ordered Zn0.5Cd0.5O in P4/mmm, No. 123, (110) surface plane, 9.0 Å slab / DFT-PBEsol / DOS within ~0.2 eV of EF: 0.074 states/eV per atom
LaIn3 in Pm-3m, (111) surface, 10.9 Å film / DFT (LDA) / DOS within ~0.2 eV of EF: 0.520 states/eV per atom
full-Heusler TiCo2Sn, (110) surface plane, 8.5 Å slab / DFT-r2SCAN (remark: doubtful) / DOS within ~0.2 eV of EF: 0.479 states/eV per atom / near-EF spin polarization: 22.27 % / maximum site-projected spin moment: 1.171 Bohr magnetons
Li2RhPtGa4 in R-3m / AM05 / DOS within ~0.2 eV of EF: 0.329 states/eV per atom
Cu, (111)-oriented film, around 10 angstroms thick, outermost copper swapped out for nickel / DFT-PBEsol / DOS within ~0.2 eV of EF: 1.002 states/eV per atom
NbMoSe4 in Cm / DFT (LDA) / DOS within ~0.2 eV of EF: 0.602 states/eV per atom
mackinawite (FeS) in P4/nmm / rVV10 / DOS within ~0.2 eV of EF: 0.534 states/eV per atom / average Fermi velocity: 3.065 10⁵ m/s
fluorite-type CoSi2, (111) surface plane, 9.3 Å slab / DFT-PBE / DOS within ~0.2 eV of EF: 0.691 states/eV per atom
C54 TiGe2, (010) surface plane, 4.3 Å slab / DFT-PBEsol / DOS within ~0.2 eV of EF: 0.732 states/eV per atom
L10 AuCu in P4/mmm / DFT-PBE / DOS within ~0.2 eV of EF: 0.315 states/eV per atom / average Fermi velocity: 11.12 10⁵ m/s
Co1 Ni1 Si4 in R-3m, No. 166 / DFT-PBEsol / DOS within ~0.2 eV of EF: 0.181 states/eV per atom
Bi2 Ni3 Sn2 in C2/m, No. 12, (001) surface plane, 5.2 Å slab / DFT (LDA) / DOS within ~0.2 eV of EF: 0.652 states/eV per atom